Calculations on an O atom (bonded to 1 Ga and 2 Zn; 2.81 Å from the defect) at interstitial H (charge -1; as H on metal; nearest metals Zn at 1.7 Å, Zn at 1.7 Å, Zn at 2.6 Å, Ga at 2.7 Å and Zn at 2.7 Å) in Ga-Zn-O in the amorphous phase (Ga:Zn at. ratio 1:2) with LAK on r²SCAN geometries (remark: such values missed their lab check; a learned potential made the glass; usually not the lowest form at this charge) yield a ¹⁷O quadrupole coupling C_Q (eQV_zz/h) of 5.07 MHz. With LAK on r²SCAN geometries, we obtain for an O atom (bonded to 3 In and 1 Ga; 2.93 Å from the defect) at interstitial H (charge +1; as a hydroxyl; nearest metals In at 2.5 Å, In at 2.5 Å, In at 2.8 Å, In at 3.0 Å and In at 3.1 Å) in In-Ga-O in the amorphous phase (In:Ga at. ratio 2:1) (remark: such values missed their lab check; a learned potential made the glass) a ¹⁷O quadrupole coupling C_Q (eQV_zz/h) of 1.91 MHz. With r²SCAN, we obtain for an O atom (bonded to 2 In and 2 Ga; to 1 In and 2 Ga without the defect; 2.42 Å from the defect) at interstitial H (charge -1; as H on metal; nearest metals Ga at 1.9 Å, Ga at 2.0 Å, In at 2.0 Å, Zn at 2.6 Å and In at 3.3 Å) in a-In–Ga–Zn–O with cation ratio In:Ga:Zn = 2:3:1 (remark: such values missed their lab check; a learned potential made the glass; usually not the lowest form at this charge) a ¹⁷O quadrupole coupling C_Q (eQV_zz/h) of 4.25 MHz and a quadrupolar asymmetry of 0.45. Calculations on an O atom (bonded to 3 In and 1 Zn at 1.97 to 2.21 Å) in amorphous In-Ga-Zn oxide (In:Ga:Zn = 3:1:1) (defect-free, quenched sample 7) with r²SCAN (remark: such values missed their lab check; a learned potential made the glass) yield a ¹⁷O quadrupole coupling C_Q (eQV_zz/h) of 2.65 MHz and a quadrupolar asymmetry of 0.87. Calculations on an O atom (bonded to 1 In and 2 Zn; 2.71 Å from the defect) at an O vacancy holding one H (charge -1; as H on metal; the missing O was bonded to 3 In and 1 Ga; nearest metals In at 2.0 Å, Ga at 2.1 Å, In at 2.2 Å, In at 2.2 Å and Zn at 3.3 Å) in a-In–Ga–Zn–O with cation ratio In:Ga:Zn = 3:1:2 with r²SCAN (remark: such values missed their lab check; a learned potential made the glass; it may ionize in a larger cell; metals trap two of the electrons, and in HSE06 such forms are almost never as stable as charge +1) yield a ¹⁷O quadrupole coupling C_Q (eQV_zz/h) of 4.10 MHz and a quadrupolar asymmetry of 0.47. With HSE06 on r²SCAN geometries, we obtain for an O atom (bonded to 1 In and 2 Ga; 2.58 Å from the defect) at an O vacancy holding two H (charge +2; as one H on metal and a hydroxyl; the missing O was bonded to 3 Ga; nearest metals Ga at 1.9 Å, Ga at 2.0 Å, Ga at 2.4 Å, In at 3.3 Å and Ga at 3.3 Å) in In-Ga-O in the amorphous phase (In:Ga at. ratio 1:1) (remark: such values missed their lab check; a learned potential made the glass) a ¹⁷O quadrupole coupling C_Q (eQV_zz/h) of 6.13 MHz. Calculations on an O atom (bonded to 1 In, 1 Ga and 1 Zn; 3.07 Å from the defect) at an O vacancy with one H 2.2 Å away (charge -1; as H on metal; the missing O was bonded to 1 Ga and 2 Zn; the metals nearest to the vacant site are Zn at 1.6 Å, Ga at 1.7 Å, Zn at 1.7 Å, Zn at 2.7 Å and Zn at 3.3 Å) in amorphous InGaZnO4 with r²SCAN (remark: such values missed their lab check; a learned potential made the glass; it may ionize in a larger cell; metals trap two of the electrons, and in HSE06 such forms are almost never as stable as charge +1) yield a ¹⁷O quadrupole coupling C_Q (eQV_zz/h) of 5.19 MHz and a quadrupolar asymmetry of 0.51. With LAK on r²SCAN geometries, we obtain for an O atom (bonded to 2 Ga and 1 Zn; 3.07 Å from the defect) at an O vacancy holding one H (charge +1; as H on metal; the missing O was bonded to 3 Ga; nearest metals Ga at 1.6 Å, Ga at 2.2 Å, Ga at 2.7 Å, Zn at 3.2 Å and Ga at 3.5 Å) in Ga-Zn-O in the amorphous phase (Ga:Zn at. ratio 2:1) (remark: such values missed their lab check; a learned potential made the glass) a ¹⁷O quadrupole coupling C_Q (eQV_zz/h) of 4.78 MHz.